Calculated properties

rev-vdW-DF2 gives the band of the symmetric Si-O stretch of OH bonded to Si (mixed with the Si-O stretch of OH bonded to Si; one mode per cell) on amorphous SiO2 surface with 4.1 OH groups per nm² (1.5 nm² cell) (remark: not checked against measurements; one small patch, and a learned potential made the glass) an absolute IR intensity A per cell (E-field perpendicular to the surface) of 21 km/mol.
rev-vdW-DF2 predicts that the band of the bend of OH bonded to Ga and In (the highest in wavenumber of 3 such; one mode per cell) at the reacting site before the step O-H* + O-SiH2(NEt2)* → (O)2SiH2* + HNEt2 (earlier: SiH2(NEt2)2 binds at O-H and loses NEt2 as HNEt2) on amorphous InGaZnO4 surface with 6.9 OH groups per nm² (1.2 nm² cell) (remark: not checked against measurements; one small patch, and a learned potential made the glass) has an absolute IR intensity A per cell (E-field perpendicular to the surface) of 11 km/mol.
rev-vdW-DF2 predicts that the band of the umbrella of CH3 bonded to C (one mode per cell) at the reacting site before the step Et* → CH2=CH2* + H* (earlier: Et is adsorbed alone) on adsorbate-free Ru(0001) (1.0 nm² cell) (remark: not checked against measurements) has an absolute IR intensity A per cell (E-field perpendicular to the surface) of 0.0 km/mol.
GGA-PBEsol gives the band of the symmetric N-C stretch of CH3 bonded to N (3 modes per cell) at the reacting site after the step S-H* + Hf(NMe2)4 → S-Hf(NMe2)3* + HNMe2 on (SH + H)/Ge(100)-(2×1) with one pair on every dimer and all pairs oriented alike along the row (1.3 nm² cell) (remark: not checked against measurements; the product may have lower forms) an absolute IR intensity A per cell (E-field perpendicular to the surface) of 27 km/mol.